First-principles data

the reaction MoCp2Cl2* → Mo(cyclo[CCHCHCHCH])CpCl2* + H* on Mo(110) precovered with 11.4 H per nm² (surface cell area 1.75 nm²) was studied in rev-vdW-DF2, where its carbon-hydrogen distance in the activated complex (bond being broken) equals 1.41 Å, its transition-state imaginary-mode wavenumber with immobile slab atoms, sign dropped equals 912 cm^-1, its transition-state net Bader charge of the adsorbate equals -1.09 e and its ΔZPE‡ (forward) equals -0.23 eV.

Within rev-vdW-DF2, hydrogen loss from adsorbed N2H4 (N2H4* → NH2NH* + H*) on the Ir(211) slab carrying 1.6 preadsorbed C5H4Me groups per nm² (surface cell area 1.82 nm²) (remark: this method missed its lab check on clean surfaces' barriers; any barrier to entering the layer is left out) is found to have a transition-state energy referenced to the vapour-phase reactant of -1.09 eV.

Within transition-state theory with Eckart tunneling on r2SCAN-D4//ωB97X-D3(BJ), the gas-phase conversion of Zr(NH2)Cl3 to Zr(NH2)2Cl2 via protonolysis by NH3 with release of HCl (remark: the same calculation in ωB97M-V missed its lab check on rates; a lower saddle may exist) is found to have a log10 rate constant (cm3 molecule-1 s-1, 100 °C, high-P limit) of -25.2, a log10 rate constant (cm3 molecule-1 s-1, 200 °C, high-P limit) of -22.7, a log10 rate constant (cm3 molecule-1 s-1, 300 °C, high-P limit) of -21.1 and a log10 rate constant (cm3 molecule-1 s-1, 400 °C, high-P limit) of -19.9.

interstitial F in a stack of amorphous HfO2 between TiN(001) electrodes (2.2 Å inside the electrode from interface 1, 8.6×10¹³ per cm²) was studied in r2SCAN meta-GGA (remark: one site in one model; the defect moves or rebonds away from this site; only metastable here), where its F–Ti bond length, the shortest bond of the F atom equals 2.220 Å and its Bader partial charge of F equals -0.87 e.

Within r2SCAN meta-GGA, an O atom (bonded to 4 In; 2.70 Å from the defect) at an O vacancy holding one H (charge -1; as H on metal; the missing O was bonded to 4 In; nearest metals In at 1.7 Å, In at 2.3 Å, In at 2.4 Å, In at 2.7 Å and In at 3.2 Å) in amorphous InGaO_x (In/Ga = 3/1) (remark: not checked against measurements; a learned potential made the glass; it may ionize in a larger cell; metals trap two of the electrons, and in HSE06 such forms are almost never as stable as charge +1; without the cell's charged background, about 0.2 eV higher per unit of positive charge; with the core hole its sign may differ) is found to have an initial-state chemical shift of the O 1s binding energy from its mean in the defect-free film of -0.01 eV and an initial-state oxygen 1s core-electron binding energy minus that of the same atom without the defect of -0.37 eV.

Within transition-state theory on HSE06-D3(BJ)//r2SCAN+rVV10 with a CCSD(T) cluster correction, the etch step (*O)SiF(CH3)2 + HF(g) + NH3(g) → *OH + NH3(g) + SiF2(CH3)2(g) (HF breaking the last Si-O back bond, with NH3 as the proton's relay) on α-cristobalite SiO2(101) surface with 4.9 single silanols/nm² (1.63 nm² surface cell) (remark: r2SCAN+rVV10 missed its lab check on barriers; a barrierless path may exist; a higher saddle may lie on the way; a proton is already shared or passed in the adsorbed state; the products lie above the transition state) is found to have a log10 of the elementary-step rate constant in s⁻¹ from the adsorbed state at T = 25 °C of -3.1, a log10 of the elementary-step rate constant in s⁻¹ from the adsorbed state at T = 250 °C of 3.8 and a log10 of the elementary-step rate constant in s⁻¹ from the adsorbed state at T = 600 °C of 7.5.

A Ga atom (bonded to 4 O; 2.88 Å from the defect) at interstitial H (charge +1; as a hydroxyl; nearest metals Ga at 2.4 Å, Zn at 2.6 Å, Ga at 2.7 Å, Ga at 2.9 Å and Zn at 3.0 Å) in amorphous In-Ga-Zn oxide (In:Ga:Zn = 1:3:2) was studied in r2SCAN meta-GGA (remark: not checked against measurements; a learned potential made the glass; without the cell's charged background, about 0.2 eV higher per unit of positive charge; with the core hole its sign may differ), where its initial-state chemical shift of the Ga 1s binding energy from its mean in the defect-free film equals 0.05 eV and its initial-state gallium 1s core-electron binding energy minus that of the same atom without the defect equals 0.14 eV.

Within optB88-vdW on rev-vdW-DF2 geometries, an ordered monolayer of the phosphonic acid C8H19O3P (R-PO(OH)2 → RPO3H* + ½ H2, R = octyl) on Ni(111) (clean surface) (3.21 molecules/nm², 1 per cell) (remark: not checked against measurements; uncertain by about 0.2 μB) is found to have an adsorption-induced change in the spin magnetic moment of the ferromagnetic slab of 0.1 μB per molecule.

Within transition-state theory on rev-vdW-DF2//r2SCAN+rVV10, the reaction O-H* + TiCl4 → O-TiCl3* + HCl (first ligand exchange) on hydroxylated bixbyite Y2O3(111), with 3.1 bridging OH per nm² (1.94 nm² cell) (remark: r2SCAN+rVV10 missed its lab check on barriers; a lower path may exist; the products lie above the transition state) is found to have a log10 k_ads→TS (k in s⁻¹) at 100 °C of 4.3, a log10 k_ads→TS (k in s⁻¹) at 200 °C of 6.0, a log10 k_ads→TS (k in s⁻¹) at 300 °C of 7.2 and a log10 k_ads→TS (k in s⁻¹) at 400 °C of 8.0.

wz-ZnO with Y and compensating vacancies on 12.5% and 6.25% of the cation lattice sites, respectively (zero pressure, one Zn39Y6O48 SQS) was studied in GGA-PBEsol (remark: not checked against measurements), where its lattice constant a equals 3.253 Å and its c-axis lattice parameter equals 5.236 Å.

Within RPBE on r2SCAN geometries, Li solute in Mo3Si (space group Pm-3n) (chemical-potential range limited by precipitation of the pure elements or by vacancies forming spontaneously, without other compounds as competing phases) (remark: the same calculation in r2SCAN missed its lab check) is found to have an equilibrium Ea for Mo-vacancy-assisted diffusion from the ground-state site, Mo-rich of 4.47 eV and an equilibrium activation energy Q for diffusion via Mo vacancies in the Si-rich limit, measured from its lowest-energy site of 3.68 eV.

A C atom (bonded to 2 H, C and S) of intact adsorbed EtSH on adsorbate-free Cu (100) facet (coverage 0.99 × 10¹⁴ cm⁻²) was studied in r2SCAN ΔSCF on r2SCAN+rVV10 geometries (remark: its lab check passed, but had no case like this), where its BE(C 1s) relative to the Fermi edge with single-line experimental calibration equals 285.53 eV.

The etch step (*C)3Si• + BCl3(g) → (*C)3SiCl + BCl2(g) (the dangling bond taking Cl from BCl3) on 4H-SiC(0001) surface with each topmost Si atom terminated by one H atom (0.98 nm² surface cell) was studied in r2SCAN+rVV10 (remark: on the hexagonally stacked one of this polytype's two terraces), where its E_HOMO − E_vac of the slab (after the step, any gaseous product desorbed) equals -6.28 eV, its E_LUMO − E_vac of the slab (after the step, any gaseous product desorbed) equals -3.46 eV and its Δμ per cell along the outward normal (final minus initial surface, any gaseous product removed) equals -0.08 e Å.

As-for-Ga substitution near the interface of Al2O3 with As-terminated GaAs(001) (8.1 Å from interface 2 on the GaAs side, lower As-terminated GaAs (001) abutting Al2O3, 4×As coordination) was studied in HSE06 hybrid DFT (remark: one site in one model; this method missed its lab check), where its vertical charge transition level above the GaAs VBM (charge +1 → 0) equals 0.81 eV, its Franck-Condon shift in the final state of the +1 → 0 charge transition equals 0.13 eV, its vertical charge transition level above the GaAs VBM (charge 0 → +1) equals 0.55 eV, its Franck-Condon shift in the final state of the 0 → +1 charge transition equals 0.13 eV and its offset ΔQ of the potential energy minima in the configuration coordinate diagram, +1/0 equals 2.0 amu^½ Å.

Within ωB97M-V//r2SCAN+rVV10, the etch step (*N)2(*NH)Si(NH2) + HCl(g) + H2O(g) → (*N)2(*NH)SiCl + H2O(g) + NH3(g) (HCl replacing NH2, with H2O as the proton's relay) on β-Si3N4(0001) with 6.0 NH2 and 6.0 NH per nm² (1.50 nm² cell) (remark: not checked against measurements; a proton is already shared or passed in the adsorbed state) is found to have a combined adsorption energy of the two reactant molecules before reaction (negative = exothermic) of -1.62 eV.

an intermediate of the gas-phase ligand exchange Nb(CH3O)5 + SiH3N(CH3)2 → Nb(N(CH3)2)(CH3O)4 + SiH3OCH3 (singlet state, old and new bonds both present) was studied in ωB97X-D3(BJ), where its Si–O separation for the bond created by the reaction equals 1.94 Å and its bond order (Mayer) of the Si–O bond formed on going from reactants to products equals 0.48.

An F atom (in C5HF6O2; bonded to C; F-C 1.32 Å; one of 2 alike) of reacted hexafluoroacetylacetone (enol) (split into C5HF6O2 (on Hf and O) and H (on O)) on clean m-HfO2(001) (coverage 0.95 × 10¹⁴ cm⁻²) was studied in PBEsol ΔSCF on r2SCAN+rVV10 geometries (remark: not checked against measurements; the surface is metastable, as it has a lower form; other products may be lower), where its core-level F 1s binding-energy shift (relative to F bonded to C in gaseous Hhfac, F-C 1.35 Å) equals -0.98 eV.

Ruthenium replacing magnesium (Ru_{Mg}) in MgAl2O4 spinel was studied in DD-RSH-CAM (remark: the carriers may be the host's own; a charge may not be stable; a further charge may be stable), where its max. stable charge state q equals 4 e.

Within r2SCAN meta-GGA, a Ga atom (neighbours O at 1.83, 1.94, 1.98 and 2.20 Å; H at 1.55 Å; nearest metal Ga at 3.00 Å; 1.55 Å from the defect) at interstitial H (charge -1; as H on metal; nearest metals Ga at 1.5 Å, Ga at 2.4 Å, Ga at 2.6 Å, Ga at 3.0 Å and Ga at 3.1 Å) in amorphous GaZnO_x (Ga/Zn = 5/1) (remark: not checked against measurements; a learned potential made the glass; usually not the lowest form at this charge; without the cell's charged background, about 0.2 eV higher per unit of positive charge; with the core hole its sign may differ) is found to have an initial-state chemical shift of the Ga 1s binding energy from its mean in the defect-free film of -0.62 eV and an initial-state gallium 1s core-electron binding energy minus that of the same atom without the defect of -0.56 eV.

Within HSE06 hybrid DFT, a Si atom (bonded to 3 N at 1.72 to 1.79 Å and 1 Si at 2.29 Å; bonded to the added Si; 6.2 Å into the amorphous Si3N4 from the interface) at interstitial Si (charge -2; 5.8 Å into the amorphous Si3N4 from the interface) in a stack of Si3N4 with an overlayer of SiO2 (remark: one small model of the interface; includes a wider rearrangement of the stack; a bond of the stack has broken) is found to have an IAO partial charge on Si in the ground state of 1.07 e.

Within HSE06 hybrid DFT, the chlorine–germanium complex (Cl_{O}–Ge_{Al}) in sapphire (Al2O3) (charge +1, spin 1/2, about C1 symmetry, nucleus: Cl with 3 Al at 2.12 to 2.25 Å and 1 Ge at 2.38 Å, part of the defect, 2.38 Å from the atom with the most spin) (remark: this charge is never the stable one; the isotropic part lacks core polarization; in a test radical the isotropic part was over 25% off the all-electron value) is found to have a ³⁵Cl principal hyperfine coupling constant of smallest magnitude of 28.2 MHz, a principal component of A(³⁵Cl) with the second-largest magnitude of 28.5 MHz and a ³⁵Cl principal hyperfine coupling constant of largest magnitude of 59.0 MHz.

Ti(N(CH3)2)2Cl2 adsorbed on Al-terminated γ-TiAl(110) precovered with 7.3 CH3 per nm² (surface cell area 1.37 nm²) was studied in optB88-vdW//rev-vdW-DF2 (remark: the same calculation in rev-vdW-DF2 missed its lab check on clean surfaces; the surface itself rearranges; the layer rearranges into a lower form than its reference; an adsorbed state may be short-lived), where its adsorption energy E_ads (negative = bound) equals -0.66 eV.

Within HSE06 hybrid DFT, interstitial germanium diffusion in C-type Sc2O3 (path: the lowest for long-range travel, charge 0) (remark: not checked against measurements) is found to have a lowest principal component of the activation elastic dipole tensor, transition state minus the orientation average of the ground state (positive if the crystal expands) of -4.2 eV, a middle eigenvalue of ΔP = P_saddle − ⟨P_ground state⟩, with ⟨ ⟩ the average over orientations (positive for lattice expansion) of 6.9 eV and a ΔP_max, largest principal elastic dipole of the transition state after subtracting the orientation-averaged ground-state dipole (positive for dilatation of the crystal) of 14.2 eV.

Within r2SCAN meta-GGA, an O atom (bonded to 3 In; to 3 In and 1 Zn without the defect; 3.22 Å from the defect) at an O vacancy with one H 2.6 Å away (charge -1; as H on metal; the missing O was bonded to 3 In; the metals nearest to the vacant site are In at 1.9 Å, In at 2.2 Å, In at 2.3 Å, In at 2.9 Å and Zn at 3.2 Å) in amorphous In-Ga-Zn-O (In:Ga:Zn = 10:1:1) (remark: not checked against measurements; a learned potential made the glass; it may ionize in a larger cell; metals trap two of the electrons, and in HSE06 such forms are almost never as stable as charge +1; without the cell's charged background, about 0.2 eV higher per unit of positive charge; with the core hole its sign may differ) is found to have an initial-state chemical shift of the O 1s binding energy from its mean in the defect-free film of -0.25 eV and an initial-state oxygen 1s core-electron binding energy minus that of the same atom without the defect of -0.35 eV.